crystal; symmetry; method; remark; ΔE_mix vs. P-43m BeCd3Se4 and P-43m BeCd3Te4 [meV/atom]
BeCd3Te3Se; R3m; WC; doubtful: it includes the strain energy of another functional's geometry; 13.73